Simulation summary

crystal  symmetry  case  functional  remark  result
MnFeRh4Al2  P4/mmm  neutral Rh vacancy, 32-atom cell  DFT-PBEsol  -  DOS near EF (about ±0.4 eV) 0.460 states/eV per atom; spin polarization near the Fermi level 23.84 %; total spin moment ms of the cell 33.03 μ_B; largest on-site spin moment 3.609 μ_B
trigonal In5GaTe4Se2  P3m1, trigonal  -  DFT-r2SCAN  -  DOS near EF (about ±0.4 eV) 0.408 states/eV per atom
tetragonal PtPd4Ni4  I4/mmm, tetragonal  -  DFT-HSE06  doubtful: the run may have ended in a false, metastable or unconverged electronic or spin state  DOS near EF (about ±0.4 eV) 0.433 states/eV per atom; spin polarization near the Fermi level -55.18 %; largest on-site spin moment 1.197 μ_B
Fe5Co3B8  Cm  -  WC  -  DOS near EF (about ±0.4 eV) 0.718 states/eV per atom; spin polarization near the Fermi level -58.70 %; largest on-site spin moment 1.161 μ_B
cubic titanium trifluoride  -  substitutional ruthenium impurity at the titanium site (Ru_Ti), 1 out of 8  BLYP  -  DOS near EF (about ±0.4 eV) 0.446 states/eV per atom; spin polarization near the Fermi level 93.51 %; total spin moment ms of the cell 5.978 μ_B; largest on-site spin moment 0.953 μ_B
orthorhombic MoRh2  Pnma, orthorhombic  substitutional iron impurity at the rhodium site (Fe_Rh) (site 1 of 2), 1 out of 16  BEEF-vdW  -  DOS near EF (about ±0.4 eV) 0.732 states/eV per atom
NiAl  I41/amd  Cu substituting for Ni, 1 in 18  vdW-DF2  -  DOS near EF (about ±0.4 eV) 0.257 states/eV per atom
tetragonal Hf3TaRu4  P4/mmm, tetragonal  -  DFT-r2SCAN  -  DOS near EF (about ±0.4 eV) 0.563 states/eV per atom